Calculated properties

RPBE//r²SCAN+rVV10 run on amorphous SiO2 with 4.1 OH per nm², etch step (*O)2Si(OH)2 + H2O(g) + NH3(g) → (*O)Si(OH)3 + *OH + NH3(g) (H2O breaking the Si-O back bond, with NH3 as the proton's relay; once the site has reacted with 1 H2O), at the Si that starts bonded to O at 1.61, O at 1.63, O at 1.63 and O at 1.63 Å, whose 1.63 Å bond breaks, 1.45 nm² cell (remark: not checked against measurements; one patch of a glass that a learned potential made; one site of one small amorphous model; the surface is metastable, as it has a lower form) finished: E_coads (both molecules before reaction, negative when bound) = -0.64 eV, energy of reaction for infinitely separated reactants and products = -0.05 eV, reaction energy E_rxn (separated reactants to separated products, best of the sites sampled) = 0.06 eV, reaction energy before product desorption (relative to isolated reactants) = -0.03 eV, desorption energy E_des of the volatile product = -0.02 eV
HSE06-D3(BJ)//r²SCAN+rVV10 run on Cl-terminated Si(100)-(2×1) (one Cl per dimer atom), etch step (*Si)2(*SiCl)SiCl + H2O(g) + H2O(g) → (*Si)2(*SiCl)Si(OH) + HCl(g) + H2O(g) (H2O replacing Cl, with a second H2O as the proton's relay), 1.18 nm² surface cell (remark: not checked against measurements) finished: E_coads (both molecules before reaction, negative when bound) = -0.43 eV, energy of reaction for infinitely separated reactants and products = 0.22 eV, reaction energy before product desorption (relative to isolated reactants) = -0.54 eV, energy cost of releasing both volatile products from the surface into the gas phase = 0.76 eV
r²SCAN+rVV10 run on hydroxylated (001) surface of anatase TiO₂ with 4.7 terminal OH per nm², etch step *Ti + *OH + HCl(g) + H2O(g) → *Ti-Cl + H2O(g) + H2O(g) (HCl turning OH into H2O, with H2O as the proton's relay), 1.28 nm² surface cell (remark: not checked against measurements) finished: E_coads of both molecules before reaction (negative if bound) = -1.18 eV, reaction energy at infinite separation of both reactants and products = -0.06 eV, ΔE from separated reactants to adsorbed products, prior to desorption = -1.62 eV, total desorption energy of both volatile products = 1.55 eV
HSE06-D3(BJ)//r²SCAN+rVV10 with a ωB97M-V cluster correction run on β-Si₃N₄(0001) with NH₂ and NH coverages of 6.0 and 6.0 nm⁻², etch step (*N)2(*NH)ZrF + HF(g) + H2O(g) → (*N)2ZrF2···*NH2 + H2O(g) (HF adding across the Zr-N back bond (to *NH), with H2O as the proton's relay; Zr in place of the reacting Si atom; the site also has a dative bond to *NH), 1.50 nm² surface cell (remark: not checked against measurements) finished: E_coads (both molecules before reaction, negative when bound) = -1.24 eV, energy of reaction for infinitely separated reactants and products = -1.70 eV, reaction energy before product desorption (relative to isolated reactants) = -2.03 eV, desorption energy E_des of the volatile product = 0.33 eV